{"compound": "CoInZnZr", "space_group": "#216", "method": "PBEsol+DMFT", "theoretical band gap [eV]": 0.00}
{"compound": "O12Sc2WY4", "space_group": "#1", "method": "WC", "remark": "doubtful: it includes the strain energy of another functional's geometry", "energy of formation [eV per atom]": -3.41}
{"compound": "Co2IrSi3", "space_group": "P4/mmm", "method": "r2SCAN", "density [g/cm³]": 9.672, "mean distance to the nearest neighbour [Å]": 2.399, "lattice constant a [Å]": 2.861, "lattice constant c [Å]": 8.268, "mean distance from the Co site to its 8 nearest neighbours [Å]": 2.389}
{"compound": "Cs2MoOBr5", "space_group": "I4mm", "system": "+3% biaxial strain in the (001) plane", "method": "HSE06", "largest spin moment on one atom [μB]": 0.483, "energy relative to the unstrained cell [meV/atom]": 2.106, "mean in-plane stress, positive in tension [GPa]": 0.296}
{"compound": "EuMnSbF", "space_group": "Pmmn", "system": "at 1.5 GPa", "method": "r2SCAN", "remark": "without LO-TO splitting", "top optical phonon [cm⁻¹]": 266}
{"compound": "Br3ClCsCu2Tl", "space_group": "#1", "method": "PET-OMAD-S (machine-learned potential)", "energy of formation [eV per atom]": -0.86}
{"compound": "Ca2Sn4SeS5", "space_group": "Cmmm", "method": "PBEsol", "density [g/cm³]": 4.604, "mean distance to the nearest neighbour [Å]": 2.849, "lattice constant a [Å]": 5.750, "lattice constant b [Å]": 17.33, "lattice constant c [Å]": 5.750, "mean distance from S to its 6 nearest neighbours [Å]": 2.877}
{"compound": "Ge4SSeTe2", "space_group": "R3m", "method": "PBEsol", "lowest optical phonon at the zone centre (negative if imaginary) [cm⁻¹]": 46.08}
{"compound": "Cd2Hg2S5Zn", "space_group": "#160", "system": "-1.5% biaxial strain in the (0001) plane", "method": "PET-OMAD-S (machine-learned potential)", "energy relative to the unstrained cell [meV/atom]": 3.204, "mean in-plane stress, positive in tension [GPa]": -1.451}
{"compound": "PbZn3SSe3", "space_group": "Pmm2", "method": "PBEsol", "mean electron mass [electron masses]": 0.29}
{"compound": "HgTe", "space_group": "#216", "method": "r2SCAN", "longitudinal speed of sound in a polycrystal [km/s]": 2.754, "transverse speed of sound in a polycrystal [km/s]": 1.331, "elastic Debye temperature [K]": 135.4, "experiment": "longitudinal speed of sound 2.76 km/s (298 K), Debye temperature 138 K"}
{"compound": "CNTiV", "space_group": "#129", "method": "HISS+SOC", "density of states within about 0.2 eV of the Fermi level [states/eV per atom]": 0.393}